Calculated properties

Task: estimate the r2SCAN meta-GGA result for ScInN2 [Cmmm, orthorhombic] (superlattice with 1/1 periodicity).
Answer: median energy of optical excitations 6.012 eV

Task: estimate the DFT (PBEsol) result for chalcopyrite copper gallium sulfide.
Answer: median energy of optical excitations 4.796 eV

Q: What does WC give for CaBiSbO4 [Cm, monoclinic] (superlattice with 1/1 periodicity)?
A: The median energy of optical excitations is 6.100 eV.

Q: What does HSE06+BSE give for cesium cyanide [R3m, rhombohedral]?
A: The median energy of optical excitations is 9.500 eV.

Q: What does MS0 give for rhombohedral KNbO3 [R3m]?
A: The median energy of optical excitations is 6.505 eV.

Task: estimate the HSE06 hybrid DFT result for Cu4Ge2TeSSe4 [Cm, monoclinic] (superlattice with 2/2 periodicity).
Answer: median energy of optical excitations 3.680 eV

Task: estimate the HSE06 hybrid DFT result for scheelite hafnium germanate.
Answer: median energy of optical excitations 11.57 eV

Q: What does r2SCAN+rVV10 give for AlGaS2Te [Imm2] (1 + 1 superlattice)?
A: The median energy of optical excitations is 5.887 eV.

Task: estimate the DD-PBE0 result for BaPbTi2O6 [P4mm, tetragonal] (superlattice with 2/2 periodicity).
Answer: median energy of optical excitations 7.548 eV

Task: estimate the HSE06+BSE result for SrPbH2O2ClBr [P3m1, trigonal] (superlattice with 1/1 periodicity).
Answer: median energy of optical excitations 6.621 eV

Task: estimate the HSE06 hybrid DFT result for CuScS2 [I-42d, tetragonal].
Answer: median energy of optical excitations 6.120 eV

Task: estimate the RS-DDH result for Mg2PN3 [Cmc21, orthorhombic].
Answer: median energy of optical excitations 11.50 eV

Q: What does DFT (PBEsol) give for CaBi2O4 [C2/m, monoclinic]?
A: The median energy of optical excitations is 6.074 eV.

Task: estimate the vdW-DF-cx result for SrCaTi2O6 [P4/mmm, tetragonal] (superlattice with 1/1 periodicity).
Answer: median energy of optical excitations 5.467 eV

Q: What does PBE0 give for RbKO2 [C2/m, monoclinic] (superlattice with 2/2 periodicity)?
A: The median energy of optical excitations is 13.15 eV.

Q: What does r2SCAN meta-GGA give for zinc cyanamide [R-3m, rhombohedral]?
A: The median energy of optical excitations is 7.356 eV.

Task: estimate the HSE06 hybrid DFT result for TiGeO4 [P-421m, tetragonal] (superlattice with 2/2 periodicity).
Answer: median energy of optical excitations 8.960 eV

Q: What does HSE06 hybrid DFT give for Zn4S2SeTe [I-4, tetragonal]?
A: The median energy of optical excitations is 6.624 eV.

Task: estimate the HSEsol result for Cu2GeTeSe2 [Cmc21, orthorhombic].
Answer: median energy of optical excitations 3.601 eV

Q: What does PBEsol0 give for LaAgO3 [Ama2, orthorhombic]?
A: The median energy of optical excitations is 7.428 eV.

Task: estimate the mBJ result for K6OSeS [P3m1, trigonal] (superlattice with 1/1 periodicity).
Answer: median energy of optical excitations 7.864 eV

Task: estimate the WC result for Cs2LaScCd2S6 [C2/m, monoclinic] (superlattice with 1/1 periodicity).
Answer: median energy of optical excitations 5.340 eV